First-principles data

HSE06 gives BaRh (space group P63/mmc) an elastic constant C13 of 30.48 GPa, an elastic constant C33 of 155.9 GPa, an elastic constant C44 of 8.84 GPa, a Hill-averaged Poisson ratio of 0.351, a polycrystalline longitudinal sound velocity of 3.235 km/s and a transverse sound velocity vt of the polycrystalline aggregate of 1.551 km/s. PBEsol gives Ca4AsBiO (space group I4mm) an elastic constant C13 of 25.10 GPa, an elastic constant C33 of 85.09 GPa, an elastic constant C44 of 31.56 GPa, a Hill-averaged Poisson ratio of 0.216, a polycrystalline longitudinal sound velocity of 4.670 km/s and a transverse sound velocity vt of the polycrystalline aggregate of 2.812 km/s. HSE06 predicts that YZn2Ge (space group P4/mmm) has an elastic constant C13 of 35.21 GPa, an elastic constant C33 of 110.8 GPa, an elastic constant C44 of 53.51 GPa, a Hill-averaged Poisson ratio of 0.209, a polycrystalline longitudinal sound velocity of 4.711 km/s and a transverse sound velocity vt of the polycrystalline aggregate of 2.857 km/s. LDA gives SrNiSO6 (space group P312) an elastic constant C13 of 78.04 GPa, an elastic constant C33 of 187.6 GPa, an elastic constant C44 of 56.70 GPa, a Hill-averaged Poisson ratio of 0.293, a polycrystalline longitudinal sound velocity of 7.107 km/s and a transverse sound velocity vt of the polycrystalline aggregate of 3.845 km/s. rev-vdW-DF2 gives CaHgI₂ (space group R3̄m) an elastic constant C13 of 4.60 GPa, an elastic constant C33 of 12.31 GPa, an elastic constant C44 of 4.36 GPa, a Hill-averaged Poisson ratio of 0.242, a polycrystalline longitudinal sound velocity of 1.891 km/s and a transverse sound velocity vt of the polycrystalline aggregate of 1.103 km/s. WC predicts that SrPbSe₂ (space group P4/mmm) has an elastic constant C13 of 14.05 GPa, an elastic constant C33 of 123.8 GPa, an elastic constant C44 of 15.07 GPa, a Hill-averaged Poisson ratio of 0.270, a polycrystalline longitudinal sound velocity of 3.673 km/s and a transverse sound velocity vt of the polycrystalline aggregate of 2.062 km/s. PBEsol gives Cd₆ZnSe₇ (space group R3m) an elastic constant C13 of 37.81 GPa, an elastic constant C33 of 88.09 GPa, an elastic constant C44 of 14.19 GPa, a Hill-averaged Poisson ratio of 0.360, a polycrystalline longitudinal sound velocity of 3.652 km/s and a transverse sound velocity vt of the polycrystalline aggregate of 1.707 km/s. PBEsol gives TaNiAl (space group P6̄m2) an elastic constant C13 of 122.0 GPa, an elastic constant C33 of 288.7 GPa, an elastic constant C44 of 84.49 GPa, a Hill-averaged Poisson ratio of 0.304, a polycrystalline longitudinal sound velocity of 5.359 km/s and a transverse sound velocity vt of the polycrystalline aggregate of 2.845 km/s. rVV10 gives Hf₂VSe₄Te₂ (space group P3m1) an elastic constant C13 of 13.30 GPa, an elastic constant C33 of 42.81 GPa, an elastic constant C44 of 11.61 GPa, a highest spin moment of any atom of 1.387 Bohr magnetons and a Hill-averaged Poisson ratio of 0.262. HSE06 predicts that LaSc3 (space group P-6m2) has an elastic constant C13 of 22.82 GPa, an elastic constant C33 of 82.26 GPa, an elastic constant C44 of 25.61 GPa, a Hill-averaged Poisson ratio of 0.287, a polycrystalline longitudinal sound velocity of 4.313 km/s and a transverse sound velocity vt of the polycrystalline aggregate of 2.359 km/s. PBEsol gives AuCu2VSe4 (space group P-42m) an elastic constant C13 of 21.42 GPa, an elastic constant C33 of 80.78 GPa, an elastic constant C44 of 16.22 GPa, a Hill-averaged Poisson ratio of 0.277, a polycrystalline longitudinal sound velocity of 3.246 km/s and a transverse sound velocity vt of the polycrystalline aggregate of 1.804 km/s. PBEsol gives HfTiZrPd (space group P4mm) an elastic constant C13 of 114.0 GPa, an elastic constant C33 of 144.9 GPa, an elastic constant C44 of 79.79 GPa, a Drude ħω_p (rms average over x, y and z) of 3.985 eV, a basal-plane Drude plasma energy ħω_p of 4.219 eV and a directionally averaged resistivity–mean free path product of 11.75 10⁻¹⁶ Ω m².